Ag4Au7Zn (P-1)
functional: r2SCAN meta-GGA
Zn-site Vzz: -6.42 ×10²¹ V/m²
Zn-site field-gradient asymmetry parameter: 0.44
magnitude of CQ(Zn): 18.9 MHz
highest-frequency Zn NQR line: 5.49 MHz

Y2InSi2 (P4/mbm)
functional: r2SCAN meta-GGA
Y-site Vzz: 5.28 ×10²¹ V/m²
Y-site field-gradient asymmetry parameter: 0.56
In-site Vzz: -7.61 ×10²¹ V/m²
In-site field-gradient asymmetry parameter: 0.00
magnitude of CQ(In): 142 MHz
highest-frequency In NQR line: 23.7 MHz

TiV5Mo4 (P4/mmm)
functional: r2SCAN meta-GGA
Ti-site Vzz: -0.89 ×10²¹ V/m²
Ti-site field-gradient asymmetry parameter: 0.00
magnitude of CQ(Ti): 5.30 MHz
highest-frequency Ti NQR line: 1.14 MHz

Li4CuAl3O8 (R-3m)
functional: r2SCAN meta-GGA
Cu-site Vzz: -0.192 ×10²¹ V/m²
Cu-site field-gradient asymmetry parameter: 0.22
magnitude of CQ(Cu): 1.02 MHz
highest-frequency Cu NQR line: 0.514 MHz
Al-site Vzz: 0.61 ×10²¹ V/m²
Al-site field-gradient asymmetry parameter: 0.33